Simulation summary

r2SCAN gives F3ORu (P2_12_12_1) a bulk over shear modulus of 1.03, a longitudinal sound speed of 4.29 km/s, a transverse sound speed of 2.79 km/s, a mean sound speed of 3.06 km/s, a Debye temperature of 397 K and a minimum lattice thermal conductivity of 1.0 W/(m K). r2SCAN gives CeRu2Al10 (Cmcm) (remark: metallic, and in good metals electrons carry most of the heat) a bulk over shear modulus of 1.40, a longitudinal sound speed of 6.90 km/s, a transverse sound speed of 4.18 km/s, a mean sound speed of 4.62 km/s, a Debye temperature of 542 K and a minimum lattice thermal conductivity of 1.3 W/(m K). r2SCAN predicts that HfPd9Zr2 (P4/mmm) (remark: metallic, and in good metals electrons carry most of the heat) has a bulk over shear modulus of 2.32, a longitudinal sound speed of 5.11 km/s, a transverse sound speed of 2.67 km/s, a mean sound speed of 2.99 km/s, a Debye temperature of 354 K and a minimum lattice thermal conductivity of 0.92 W/(m K). r2SCAN gives Dy2S4Sr (Pnma) a bulk over shear modulus of 1.85, a longitudinal sound speed of 4.59 km/s, a transverse sound speed of 2.57 km/s, a mean sound speed of 2.86 km/s, a Debye temperature of 294 K and a minimum lattice thermal conductivity of 0.64 W/(m K). r2SCAN predicts that MgNb2Co2 (P4/mbm) (remark: metallic, and in good metals electrons carry most of the heat) has a bulk over shear modulus of 2.10, a longitudinal sound speed of 5.78 km/s, a transverse sound speed of 3.12 km/s, a mean sound speed of 3.48 km/s, a Debye temperature of 419 K and a minimum lattice thermal conductivity of 1.1 W/(m K). r2SCAN+U gives NbVF6 (P-1) a bulk over shear modulus of 0.88, a longitudinal sound speed of 3.22 km/s, a transverse sound speed of 2.16 km/s, a mean sound speed of 2.36 km/s, a Debye temperature of 289 K and a minimum lattice thermal conductivity of 0.71 W/(m K). r2SCAN+U gives Ni2PtF8 (C2/m) a bulk over shear modulus of 2.65, a longitudinal sound speed of 4.63 km/s, a transverse sound speed of 2.32 km/s, a mean sound speed of 2.60 km/s, a Debye temperature of 341 K and a minimum lattice thermal conductivity of 1.0 W/(m K). r2SCAN predicts that SnZr5 (Cmmm) (remark: metallic, and in good metals electrons carry most of the heat) has a bulk over shear modulus of 2.42, a longitudinal sound speed of 4.66 km/s, a transverse sound speed of 2.41 km/s, a mean sound speed of 2.70 km/s, a Debye temperature of 283 K and a minimum lattice thermal conductivity of 0.66 W/(m K). r2SCAN predicts that MgIrPdZn (Pmmm) (remark: metallic, and in good metals electrons carry most of the heat) has a bulk over shear modulus of 2.19, a longitudinal sound speed of 4.81 km/s, a transverse sound speed of 2.56 km/s, a mean sound speed of 2.86 km/s, a Debye temperature of 352 K and a minimum lattice thermal conductivity of 0.94 W/(m K). r2SCAN gives IrMg5Y (Cmcm) (remark: metallic, and in good metals electrons carry most of the heat) a bulk over shear modulus of 1.88, a longitudinal sound speed of 4.71 km/s, a transverse sound speed of 2.63 km/s, a mean sound speed of 2.92 km/s, a Debye temperature of 312 K and a minimum lattice thermal conductivity of 0.71 W/(m K). r2SCAN gives ordered SrMg0.5Zn0.5Au (Ibam) (remark: metallic, and in good metals electrons carry most of the heat) a bulk over shear modulus of 3.09, a longitudinal sound speed of 3.03 km/s, a transverse sound speed of 1.44 km/s, a mean sound speed of 1.62 km/s, a Debye temperature of 164 K and a minimum lattice thermal conductivity of 0.38 W/(m K). r2SCAN+rVV10 gives C5H8BrCuF2NO2 (P2_1/m) a bulk over shear modulus of 3.36, a longitudinal sound speed of 3.86 km/s, a transverse sound speed of 1.78 km/s, a mean sound speed of 2.01 km/s, a Debye temperature of 274 K and a minimum lattice thermal conductivity of 0.87 W/(m K).